Calculated properties

When the O atom (of those within 4 Å) whose 1s level changes most at interstitial H (charge -1) in low-density non-crystalline InGaZnO4 (mass density 5.53 g/cm³) is calculated with HSE06 on r²SCAN geometries (remark: such values missed their lab check; a learned potential made the glass; some sites include a lasting rearrangement of the glass; most sites probably have a lower form), the size of the quadrupole coupling C_Q of ¹⁷O (mean over 31 sites) is 3.74 MHz, the size of the quadrupole coupling C_Q of ¹⁷O (lowest of 31 sites) is 0.61 MHz, the size of the quadrupole coupling C_Q of ¹⁷O (highest of 31 sites) is 6.15 MHz, the scatter (1σ) of the size of the quadrupole coupling C_Q of ¹⁷O (over 31 sites) is 1.40 MHz, the size of the quadrupole coupling C_Q of ¹⁷O (mean over the 3 sites where it's bonded to 1 Ga and 2 Zn) is 4.75 MHz and the size of the quadrupole coupling C_Q of ¹⁷O (mean over the 4 sites where it's bonded to 2 In and 1 Ga) is 5.12 MHz.
When the O atom (of those within 4 Å) whose 1s level changes most at interstitial H (charge -1) in amorphous In-Ga-Zn-O (In:Ga:Zn = 3:1:1) is calculated with HSE06 on r²SCAN geometries (remark: such values missed their lab check; a learned potential made the glass; most sites include a lasting rearrangement of the glass; most sites probably have a lower form), the size of the quadrupole coupling C_Q of ¹⁷O (mean over 16 sites) is 3.95 MHz, the size of the quadrupole coupling C_Q of ¹⁷O (lowest of 16 sites) is 1.97 MHz, the size of the quadrupole coupling C_Q of ¹⁷O (highest of 16 sites) is 5.32 MHz and the scatter (1σ) of the size of the quadrupole coupling C_Q of ¹⁷O (over 16 sites) is 1.10 MHz.
We ran r²SCAN on the O atom (of those within 4 Å) whose 1s level changes most at an O vacancy holding one H (charge -1; with two electrons trapped on metals) in amorphous In-Ga-Zn-O (In:Ga:Zn = 3:1:2) (remark: such values missed their lab check; a learned potential made the glass; most sites may ionize in a larger cell; some sites include a lasting rearrangement of the glass; most sites are probably less stable than at charge +1) and found that its size of the quadrupole coupling C_Q of ¹⁷O (mean over 10 sites) is 3.81 MHz, its size of the quadrupole coupling C_Q of ¹⁷O (lowest of 10 sites) is 1.42 MHz, its size of the quadrupole coupling C_Q of ¹⁷O (highest of 10 sites) is 5.46 MHz and its scatter (1σ) of the size of the quadrupole coupling C_Q of ¹⁷O (over 10 sites) is 1.43 MHz.
We ran HSE06 on r²SCAN geometries on a hydroxyl's O at interstitial H (charge -1; with two electrons trapped on metals) in amorphous InZnO_x (In/Zn = 1/1) (remark: such values missed their lab check; a learned potential made the glass; most sites may ionize in a larger cell; some sites aren't minima in HSE06; most sites include a lasting rearrangement of the glass; most sites are probably less stable than at charge +1) and found that its size of the quadrupole coupling C_Q of ¹⁷O (mean over 16 sites) is 5.07 MHz, its size of the quadrupole coupling C_Q of ¹⁷O (lowest of 16 sites) is 2.64 MHz, its size of the quadrupole coupling C_Q of ¹⁷O (highest of 16 sites) is 7.23 MHz, its scatter (1σ) of the size of the quadrupole coupling C_Q of ¹⁷O (over 16 sites) is 1.43 MHz, its size of the quadrupole coupling C_Q of ¹⁷O (mean over the 6 sites where it's bonded to 2 In and 1 Zn) is 4.80 MHz and its size of the quadrupole coupling C_Q of ¹⁷O (mean over the 5 sites where it's bonded to 3 In) is 5.42 MHz.
We ran r²SCAN on a hydroxyl's O at interstitial H (charge +1) in amorphous In-Ga-Zn-O (In:Ga:Zn = 4:1:1) (remark: such values missed their lab check; a learned potential made the glass; some sites aren't minima in HSE06; some sites include a lasting rearrangement of the glass) and found that its size of the quadrupole coupling C_Q of ¹⁷O (mean over the 5 sites where it's bonded to 3 In) is 5.11 MHz.
We ran HSE06 on r²SCAN geometries on a hydroxyl's O at interstitial H (charge +1) in amorphous In-Ga-Zn-O (In:Ga:Zn = 10:1:1) (remark: such values missed their lab check; a learned potential made the glass; some sites aren't minima in HSE06; some sites include a lasting rearrangement of the glass) and found that its size of the quadrupole coupling C_Q of ¹⁷O (mean over 15 sites) is 5.28 MHz, its size of the quadrupole coupling C_Q of ¹⁷O (lowest of 15 sites) is 3.73 MHz, its size of the quadrupole coupling C_Q of ¹⁷O (highest of 15 sites) is 6.70 MHz, its scatter (1σ) of the size of the quadrupole coupling C_Q of ¹⁷O (over 15 sites) is 0.94 MHz, its size of the quadrupole coupling C_Q of ¹⁷O (mean over the 4 sites where it's bonded to 2 In) is 5.90 MHz and its size of the quadrupole coupling C_Q of ¹⁷O (mean over the 4 sites where it's bonded to 2 In and 1 Zn) is 4.81 MHz.
We ran HSE06 on r²SCAN geometries on the O atom (of those within 4 Å) whose 1s level changes most at an O vacancy holding one H (charge +1) in amorphous GaZnO_x (Ga/Zn = 1/1) (remark: such values missed their lab check; a learned potential made the glass; some sites include a lasting rearrangement of the glass) and found that its size of the quadrupole coupling C_Q of ¹⁷O (mean over 6 sites) is 4.34 MHz, its size of the quadrupole coupling C_Q of ¹⁷O (lowest of 6 sites) is 2.69 MHz, its size of the quadrupole coupling C_Q of ¹⁷O (highest of 6 sites) is 5.92 MHz and its scatter (1σ) of the size of the quadrupole coupling C_Q of ¹⁷O (over 6 sites) is 1.32 MHz.
We ran r²SCAN on the O atom (of those within 4 Å) whose 1s level changes most at interstitial H (charge -1) in amorphous In-Ga-Zn-O (In:Ga:Zn = 2:1:1) (remark: such values missed their lab check; a learned potential made the glass; some sites include a lasting rearrangement of the glass; most sites probably have a lower form) and found that its size of the quadrupole coupling C_Q of ¹⁷O (mean over 27 sites) is 3.69 MHz, its size of the quadrupole coupling C_Q of ¹⁷O (lowest of 27 sites) is 1.35 MHz, its size of the quadrupole coupling C_Q of ¹⁷O (highest of 27 sites) is 5.56 MHz, its scatter (1σ) of the size of the quadrupole coupling C_Q of ¹⁷O (over 27 sites) is 1.28 MHz, its size of the quadrupole coupling C_Q of ¹⁷O (mean over the 3 sites where it's bonded to 2 In, 1 Ga and 1 Zn) is 2.11 MHz and its size of the quadrupole coupling C_Q of ¹⁷O (mean over the 5 sites where it's bonded to 2 In and 1 Zn) is 4.45 MHz.
We ran HSE06 on r²SCAN geometries on the O atom (of those within 4 Å) whose 1s level changes most at interstitial H (charge -1) in amorphous In-Ga-Zn oxide (In:Ga:Zn = 1:3:2) (remark: such values missed their lab check; a learned potential made the glass; some sites aren't minima in HSE06; some sites include a lasting rearrangement of the glass; most sites probably have a lower form) and found that its size of the quadrupole coupling C_Q of ¹⁷O (mean over 20 sites) is 4.29 MHz, its size of the quadrupole coupling C_Q of ¹⁷O (lowest of 20 sites) is 1.78 MHz, its size of the quadrupole coupling C_Q of ¹⁷O (highest of 20 sites) is 6.58 MHz, its scatter (1σ) of the size of the quadrupole coupling C_Q of ¹⁷O (over 20 sites) is 1.41 MHz, its size of the quadrupole coupling C_Q of ¹⁷O (mean over the 7 sites where it's bonded to 2 Ga and 1 Zn) is 5.52 MHz and its size of the quadrupole coupling C_Q of ¹⁷O (mean over the 4 sites where it's bonded to 1 In, 1 Ga and 1 Zn) is 4.55 MHz.
When a hydroxyl's O at interstitial H (charge +1) in amorphous In-Ga-Zn-O (In:Ga:Zn = 2:2:1) is calculated with HSE06 on r²SCAN geometries (remark: such values missed their lab check; a learned potential made the glass; some sites include a lasting rearrangement of the glass), the size of the quadrupole coupling C_Q of ¹⁷O (mean over the 3 sites where it's bonded to 2 In and 1 Ga) is 5.73 MHz, the size of the quadrupole coupling C_Q of ¹⁷O (mean over the 4 sites where it's bonded to 2 In and 1 Zn) is 5.44 MHz, the size of the quadrupole coupling C_Q of ¹⁷O (mean over the 3 sites where it's bonded to 3 In) is 4.26 MHz, the size of the quadrupole coupling C_Q of ¹⁷O (mean over the 5 sites where it's bonded to 1 In and 1 Ga) is 5.72 MHz, the size of the quadrupole coupling C_Q of ¹⁷O (mean over the 4 sites where it's bonded to 1 In, 1 Ga and 1 Zn) is 5.63 MHz and the size of the quadrupole coupling C_Q of ¹⁷O (mean over the 3 sites where it's bonded to 1 In and 1 Zn) is 6.27 MHz.
When a hydroxyl's O at interstitial H (charge -1; with two electrons trapped on metals) in amorphous In-Ga-Zn-O (In:Ga:Zn = 2:1:2) is calculated with r²SCAN (remark: such values missed their lab check; a learned potential made the glass; most sites may ionize in a larger cell; some sites aren't minima in HSE06; most sites include a lasting rearrangement of the glass; most sites are probably less stable than at charge +1), the size of the quadrupole coupling C_Q of ¹⁷O (mean over the 3 sites where it's bonded to 1 In and 2 Zn) is 5.64 MHz.
We ran LAK on r²SCAN geometries on the O atom (of those within 4 Å) whose 1s level changes most at an O vacancy holding one H (charge -1; with two electrons trapped on metals) in amorphous In-Ga-Zn-O (In:Ga:Zn = 1:4:1) (remark: such values missed their lab check; a learned potential made the glass; some sites may ionize in a larger cell; some sites include a lasting rearrangement of the glass; most sites are probably less stable than at charge +1) and found that its size of the quadrupole coupling C_Q of ¹⁷O (mean over 6 sites) is 4.78 MHz, its size of the quadrupole coupling C_Q of ¹⁷O (lowest of 6 sites) is 2.59 MHz, its size of the quadrupole coupling C_Q of ¹⁷O (highest of 6 sites) is 6.53 MHz and its scatter (1σ) of the size of the quadrupole coupling C_Q of ¹⁷O (over 6 sites) is 1.38 MHz.
When the O atom (of those within 4 Å) whose 1s level changes most at interstitial H (charge -1) in amorphous Ga2O3 is calculated with HSE06 on r²SCAN geometries (remark: such values missed their lab check; a learned potential made the glass; some sites aren't minima in HSE06; some sites include a lasting rearrangement of the glass; most sites probably have a lower form), the size of the quadrupole coupling C_Q of ¹⁷O (mean over 16 sites) is 4.64 MHz, the size of the quadrupole coupling C_Q of ¹⁷O (lowest of 16 sites) is 2.45 MHz, the size of the quadrupole coupling C_Q of ¹⁷O (highest of 16 sites) is 6.45 MHz and the scatter (1σ) of the size of the quadrupole coupling C_Q of ¹⁷O (over 16 sites) is 1.10 MHz.
We ran r²SCAN on the O atom (of those within 4 Å) whose 1s level changes most at an O vacancy holding one H (charge -1; with two electrons trapped on metals) in amorphous In-Zn oxide (In:Zn = 2:1) (remark: such values missed their lab check; a learned potential made the glass; most sites may ionize in a larger cell; some sites aren't minima in HSE06; most sites include a lasting rearrangement of the glass; most sites are probably less stable than at charge +1) and found that its size of the quadrupole coupling C_Q of ¹⁷O (mean over 4 sites) is 3.73 MHz, its size of the quadrupole coupling C_Q of ¹⁷O (lowest of 4 sites) is 2.78 MHz, its size of the quadrupole coupling C_Q of ¹⁷O (highest of 4 sites) is 5.22 MHz and its scatter (1σ) of the size of the quadrupole coupling C_Q of ¹⁷O (over 4 sites) is 1.08 MHz.
We ran r²SCAN on the O atom (of those within 4 Å) whose 1s level changes most at interstitial H (charge -1) in amorphous InGaO_x (In/Ga = 1/1) (remark: such values missed their lab check; a learned potential made the glass; some sites include a lasting rearrangement of the glass; most sites probably have a lower form) and found that its size of the quadrupole coupling C_Q of ¹⁷O (mean over 16 sites) is 3.91 MHz, its size of the quadrupole coupling C_Q of ¹⁷O (lowest of 16 sites) is 1.66 MHz, its size of the quadrupole coupling C_Q of ¹⁷O (highest of 16 sites) is 5.85 MHz, its scatter (1σ) of the size of the quadrupole coupling C_Q of ¹⁷O (over 16 sites) is 1.31 MHz, its size of the quadrupole coupling C_Q of ¹⁷O (mean over the 5 sites where it's bonded to 2 In and 1 Ga) is 4.21 MHz and its size of the quadrupole coupling C_Q of ¹⁷O (mean over the 6 sites where it's bonded to 1 In and 2 Ga) is 4.87 MHz.
When a hydroxyl's O at interstitial H (charge -1; with two electrons trapped on metals) in amorphous In-Ga-Zn oxide (In:Ga:Zn = 2:1:3) is calculated with r²SCAN (remark: such values missed their lab check; a learned potential made the glass; most sites may ionize in a larger cell; most sites include a lasting rearrangement of the glass; most sites are probably less stable than at charge +1), the size of the quadrupole coupling C_Q of ¹⁷O (mean over 8 sites) is 4.30 MHz, the size of the quadrupole coupling C_Q of ¹⁷O (lowest of 8 sites) is 1.35 MHz, the size of the quadrupole coupling C_Q of ¹⁷O (highest of 8 sites) is 6.73 MHz and the scatter (1σ) of the size of the quadrupole coupling C_Q of ¹⁷O (over 8 sites) is 1.95 MHz.
We ran r²SCAN on the O atom (of those within 4 Å) whose 1s level changes most at an O vacancy holding one H (charge +1) in amorphous In-Ga-Zn-O (In:Ga:Zn = 1:1:4) (remark: such values missed their lab check; a learned potential made the glass; some sites include a lasting rearrangement of the glass) and found that its size of the quadrupole coupling C_Q of ¹⁷O (mean over the 3 sites where it's bonded to 4 Zn) is 1.69 MHz.
We ran HSE06 on r²SCAN geometries on the O atom (of those within 4 Å) whose 1s level changes most at an O vacancy holding one H (charge -1; with two electrons trapped on metals) in amorphous In-Ga-Zn-O (In:Ga:Zn = 1:3:6) (remark: such values missed their lab check; a learned potential made the glass; some sites may ionize in a larger cell; some sites aren't minima in HSE06; some sites include a lasting rearrangement of the glass; most sites are probably less stable than at charge +1) and found that its size of the quadrupole coupling C_Q of ¹⁷O (mean over 12 sites) is 3.35 MHz, its size of the quadrupole coupling C_Q of ¹⁷O (lowest of 12 sites) is 1.10 MHz, its size of the quadrupole coupling C_Q of ¹⁷O (highest of 12 sites) is 5.68 MHz and its scatter (1σ) of the size of the quadrupole coupling C_Q of ¹⁷O (over 12 sites) is 1.67 MHz.
When a hydroxyl's O at interstitial H (charge -1; with two electrons trapped on metals) in amorphous InGaO_x (In/Ga = 1/5) is calculated with r²SCAN (remark: such values missed their lab check; a learned potential made the glass; some sites include a lasting rearrangement of the glass; most sites are probably less stable than at charge +1), the size of the quadrupole coupling C_Q of ¹⁷O (mean over 8 sites) is 5.75 MHz, the size of the quadrupole coupling C_Q of ¹⁷O (lowest of 8 sites) is 3.97 MHz, the size of the quadrupole coupling C_Q of ¹⁷O (highest of 8 sites) is 6.84 MHz and the scatter (1σ) of the size of the quadrupole coupling C_Q of ¹⁷O (over 8 sites) is 0.97 MHz.
We ran HSE06 on r²SCAN geometries on a hydroxyl's O at interstitial H (charge +1) in amorphous In-Ga-Zn-O (In:Ga:Zn = 5:1:6) (remark: such values missed their lab check; a learned potential made the glass; some sites include a lasting rearrangement of the glass) and found that its size of the quadrupole coupling C_Q of ¹⁷O (mean over 16 sites) is 5.55 MHz, its size of the quadrupole coupling C_Q of ¹⁷O (lowest of 16 sites) is 3.37 MHz, its size of the quadrupole coupling C_Q of ¹⁷O (highest of 16 sites) is 7.05 MHz, its scatter (1σ) of the size of the quadrupole coupling C_Q of ¹⁷O (over 16 sites) is 1.18 MHz, its size of the quadrupole coupling C_Q of ¹⁷O (mean over the 8 sites where it's bonded to 2 In and 1 Zn) is 5.38 MHz and its size of the quadrupole coupling C_Q of ¹⁷O (mean over the 5 sites where it's bonded to 1 In and 2 Zn) is 5.27 MHz.
When a hydroxyl's O at interstitial H (charge +1) in amorphous InZnO_x (In/Zn = 5/1) is calculated with HSE06 on r²SCAN geometries (remark: such values missed their lab check; a learned potential made the glass), the size of the quadrupole coupling C_Q of ¹⁷O (mean over 8 sites) is 4.87 MHz, the size of the quadrupole coupling C_Q of ¹⁷O (lowest of 8 sites) is 4.15 MHz, the size of the quadrupole coupling C_Q of ¹⁷O (highest of 8 sites) is 6.60 MHz and the scatter (1σ) of the size of the quadrupole coupling C_Q of ¹⁷O (over 8 sites) is 0.85 MHz.
We ran r²SCAN on the O atom (of those within 4 Å) whose 1s level changes most at an O vacancy (charge +2) in amorphous In-Ga-Zn-O (In:Ga:Zn = 4:2:3) (remark: such values missed their lab check; a learned potential made the glass; some sites aren't minima in HSE06; some sites include a lasting rearrangement of the glass) and found that its size of the quadrupole coupling C_Q of ¹⁷O (mean over 21 sites) is 3.38 MHz, its size of the quadrupole coupling C_Q of ¹⁷O (lowest of 21 sites) is 1.35 MHz, its size of the quadrupole coupling C_Q of ¹⁷O (highest of 21 sites) is 5.88 MHz, its scatter (1σ) of the size of the quadrupole coupling C_Q of ¹⁷O (over 21 sites) is 1.38 MHz, its size of the quadrupole coupling C_Q of ¹⁷O (mean over the 3 sites where it's bonded to 2 In, 1 Ga and 1 Zn) is 1.83 MHz and its size of the quadrupole coupling C_Q of ¹⁷O (mean over the 3 sites where it's bonded to 3 In and 1 Zn) is 3.28 MHz.
We ran LAK on r²SCAN geometries on the O atom (of those within 4 Å) whose 1s level changes most at an O vacancy (charge 0) in amorphous InZnO_x (In/Zn = 1/3) (remark: such values missed their lab check; a learned potential made the glass; most sites may ionize in a larger cell; some sites aren't minima in HSE06; some sites include a lasting rearrangement of the glass) and found that its size of the quadrupole coupling C_Q of ¹⁷O (mean over the 3 sites where it's bonded to 4 Zn) is 2.22 MHz.
When the O atom (of those within 4 Å) whose 1s level changes most at an O vacancy (charge +2) in amorphous In-Ga-Zn-O (In:Ga:Zn = 1:2:1) is calculated with r²SCAN (remark: such values missed their lab check; a learned potential made the glass; some sites include a lasting rearrangement of the glass), the size of the quadrupole coupling C_Q of ¹⁷O (mean over 16 sites) is 4.08 MHz, the size of the quadrupole coupling C_Q of ¹⁷O (lowest of 16 sites) is 1.73 MHz, the size of the quadrupole coupling C_Q of ¹⁷O (highest of 16 sites) is 5.92 MHz and the scatter (1σ) of the size of the quadrupole coupling C_Q of ¹⁷O (over 16 sites) is 1.36 MHz.
We ran r²SCAN on the O atom (of those within 4 Å) whose 1s level changes most at an O vacancy holding one H (charge -1; with two electrons trapped on metals) in amorphous InZnO_x (In/Zn = 1/2) (remark: such values missed their lab check; a learned potential made the glass; most sites may ionize in a larger cell; most sites are probably less stable than at charge +1) and found that its size of the quadrupole coupling C_Q of ¹⁷O (mean over 4 sites) is 2.99 MHz, its size of the quadrupole coupling C_Q of ¹⁷O (lowest of 4 sites) is 1.48 MHz, its size of the quadrupole coupling C_Q of ¹⁷O (highest of 4 sites) is 4.93 MHz and its scatter (1σ) of the size of the quadrupole coupling C_Q of ¹⁷O (over 4 sites) is 1.45 MHz.
When a hydroxyl's O at interstitial H (charge -1; with two electrons trapped on metals) in amorphous GaZnO_x (Ga/Zn = 2/1) is calculated with LAK on r²SCAN geometries (remark: such values missed their lab check; a learned potential made the glass; most sites include a lasting rearrangement of the glass; most sites are probably less stable than at charge +1), the size of the quadrupole coupling C_Q of ¹⁷O (mean over 6 sites) is 5.21 MHz, the size of the quadrupole coupling C_Q of ¹⁷O (lowest of 6 sites) is 3.19 MHz, the size of the quadrupole coupling C_Q of ¹⁷O (highest of 6 sites) is 6.59 MHz and the scatter (1σ) of the size of the quadrupole coupling C_Q of ¹⁷O (over 6 sites) is 1.41 MHz.
When a hydroxyl's O at interstitial H (charge -1; with two electrons trapped on metals) in amorphous In-Ga-Zn-O (In:Ga:Zn = 5:1:3) is calculated with HSE06 on r²SCAN geometries (remark: such values missed their lab check; a learned potential made the glass; most sites may ionize in a larger cell; some sites aren't minima in HSE06; most sites include a lasting rearrangement of the glass; most sites are probably less stable than at charge +1), the size of the quadrupole coupling C_Q of ¹⁷O (mean over 16 sites) is 4.63 MHz, the size of the quadrupole coupling C_Q of ¹⁷O (lowest of 16 sites) is 1.78 MHz, the size of the quadrupole coupling C_Q of ¹⁷O (highest of 16 sites) is 6.46 MHz, the scatter (1σ) of the size of the quadrupole coupling C_Q of ¹⁷O (over 16 sites) is 1.11 MHz, the size of the quadrupole coupling C_Q of ¹⁷O (mean over the 6 sites where it's bonded to 2 In and 1 Zn) is 4.46 MHz and the size of the quadrupole coupling C_Q of ¹⁷O (mean over the 3 sites where it's bonded to 3 In) is 4.74 MHz.
When the O atom (of those within 4 Å) whose 1s level changes most at interstitial H (charge -1) in amorphous GaZnO_x (Ga/Zn = 5/1) is calculated with HSE06 on r²SCAN geometries (remark: such values missed their lab check; a learned potential made the glass; some sites include a lasting rearrangement of the glass; most sites probably have a lower form), the size of the quadrupole coupling C_Q of ¹⁷O (mean over 8 sites) is 5.23 MHz, the size of the quadrupole coupling C_Q of ¹⁷O (lowest of 8 sites) is 3.07 MHz, the size of the quadrupole coupling C_Q of ¹⁷O (highest of 8 sites) is 6.01 MHz, the scatter (1σ) of the size of the quadrupole coupling C_Q of ¹⁷O (over 8 sites) is 0.97 MHz, the size of the quadrupole coupling C_Q of ¹⁷O (mean over the 3 sites where it's bonded to 2 Ga and 1 Zn) is 4.67 MHz and the size of the quadrupole coupling C_Q of ¹⁷O (mean over the 5 sites where it's bonded to 3 Ga) is 5.56 MHz.
We ran r²SCAN on the O atom (of those within 4 Å) whose 1s level changes most at an O vacancy (charge 0) in amorphous GaZnO_x (Ga/Zn = 1/5) (remark: such values missed their lab check; a learned potential made the glass) and found that its size of the quadrupole coupling C_Q of ¹⁷O (mean over 8 sites) is 3.55 MHz, its size of the quadrupole coupling C_Q of ¹⁷O (lowest of 8 sites) is 2.12 MHz, its size of the quadrupole coupling C_Q of ¹⁷O (highest of 8 sites) is 4.55 MHz and its scatter (1σ) of the size of the quadrupole coupling C_Q of ¹⁷O (over 8 sites) is 0.75 MHz.
When the O atom (of those within 4 Å) whose 1s level changes most at an O vacancy holding one H (charge -1; with two electrons trapped on metals) in amorphous GaZnO_x (Ga/Zn = 1/2) is calculated with r²SCAN (remark: such values missed their lab check; a learned potential made the glass; some sites may ionize in a larger cell; some sites include a lasting rearrangement of the glass; most sites are probably less stable than at charge +1), the size of the quadrupole coupling C_Q of ¹⁷O (mean over 5 sites) is 3.66 MHz, the size of the quadrupole coupling C_Q of ¹⁷O (lowest of 5 sites) is 2.52 MHz, the size of the quadrupole coupling C_Q of ¹⁷O (highest of 5 sites) is 5.71 MHz and the scatter (1σ) of the size of the quadrupole coupling C_Q of ¹⁷O (over 5 sites) is 1.35 MHz.